DFT results

Calculations on Ca2ScAgTe4 [P2/m] with HSE06 yield a volume of 29.5 Å³/atom.
Calculations on AlCuNiZr [P-6m2, hexagonal] with r2SCAN yield a volume of 14.9 Å³/atom.
Calculations on Ba4Mg4Pb3Ge [I4mm] with HSE06 yield a volume of 32.9 Å³/atom.
Calculations on Ga4Ge2SeS [I-4, tetragonal] with SOGGA11-X yield a volume of 23.3 Å³/atom.
With MACE-MPA-0 (machine-learned potential), we obtain for Ru5Zr4Y [P4/mmm, tetragonal] a volume of 18.1 Å³/atom.
With PET-OMAD-S (machine-learned potential), we obtain for BiInAuPd5 [Immm, orthorhombic] a volume of 16.5 Å³/atom.
With PBEsol, we obtain for In4CuAg2 [C2/m, monoclinic] a volume of 20.6 Å³/atom.
Calculations on Sc3Y2SiTe5 [C2/m, monoclinic] with PBEsol yield a volume of 27.4 Å³/atom.